Computed values

At the r2SCAN with HSE06 band edges level, F on O's site in Mg2HfO4 (space group C2/m) (site 4i at 0.16 0 0.32, in the growth that favours it most) (remark: further charges may be stable) shows a formation energy (EF = Eg/2) of -1.09 eV. At the r2SCAN with HSE06 band edges level, the point defect Ti_Ta in double perovskite strontium yttrium tantalate (in the growth that favours it most) (remark: further charges may be stable) shows a formation energy (EF = Eg/2) of 0.09 eV. At the r2SCAN+rVV10 with HSE06 band edges level, a native vanadium interstitial in α-divanadium pentoxide (space group Pmmn) (in the growth that favours it most) (remark: further charges may be stable) shows a formation energy (EF = Eg/2) of -0.26 eV. According to r2SCAN with HSE06 band edges, the point defect Mn_Zn in rhombohedral IGZO (space group R3m) (in the growth that favours it most) has a formation energy (EF = Eg/2) of -0.93 eV. At the r2SCAN with HSE06 band edges level, the point defect S_N in orthorhombic Ti3O3N2 (space group Cmcm) (in equilibrium with the phases into which the crystal would decompose) (remark: further charges may be stable) shows a formation energy (EF = Eg/2) of 0.95 eV. At the r2SCAN with HSE06 band edges level, the point defect Gd_Ce in triclinic CeHf3O8 (space group P1) (in the growth that favours it most) shows a formation energy (EF = Eg/2) of 0.13 eV. According to r2SCAN with HSE06 band edges, the point defect Al_Ge in triclinic calcium metagermanate (space group P-1) (site 2i at 0.48 0.44 0.81, in the growth that favours it most) (remark: further charges may be stable) has a formation energy (EF = Eg/2) of 1.47 eV. According to r2SCAN with HSE06 band edges, the point defect Mn_Li in monoclinic trilithium niobate (space group P2/c) (site 2f at 0.5 0.87 0.25, in the growth that favours it most) (remark: further charges may be stable) has a formation energy (EF = Eg/2) of -0.94 eV. According to r2SCAN with HSE06 band edges, the point defect O_N in hexagonal Hf2N2Se (space group P63/mmc) (in the growth that favours it most) (remark: further charges may be stable) has a formation energy (EF = Eg/2) of -0.51 eV. According to r2SCAN with HSE06 band edges, the point defect Si_Ge in hexagonal BaGeSi3O9 (space group P-6c2) (in the growth that favours it most) has a formation energy (EF = Eg/2) of 0.21 eV. At the r2SCAN with HSE06 band edges level, the point defect Nb_Mo in triclinic Y2MoO3(SeO3)3 (space group P-1) (in the growth that favours it most) (remark: further charges may be stable) shows a formation energy (EF = Eg/2) of 0.76 eV. According to r2SCAN with HSE06 band edges, the point defect Ta_Ag in rhombohedral silver tantalate (space group R-3c) (in equilibrium with the phases into which the crystal would decompose) (remark: further charges may be stable) has a formation energy (EF = Eg/2) of 2.60 eV.